Compound	Symmetry	System	Functional	Volume [Å³/atom]
AlGaSb$_2$O$_8$	P2, monoclinic	biaxially strained by -1% in the (001) plane	r2SCAN+rVV10	10.1
NbTiRuC	P-6m2	-	HSEsol	12.7
VMo$_3$Cu$_4$Al$_4$	I4mm, tetragonal	-	MACE-MPA-0 (machine-learned potential)	14.0
MgHg$_2$Pb$_2$S$_5$	Imm2, orthorhombic	-	HSE06	28.7
Ba2IrO4	I4/mmm	-1.5% uniaxial strain along [110]	TM	15.3
V5Os	Cmmm	-	MACE-MPA-0 (machine-learned potential)	13.6
Hf2BC	Amm2	-	HSE06	12.1
vanadium aluminium carbide MAX phase	-	-	vdW-DF-cx	11.8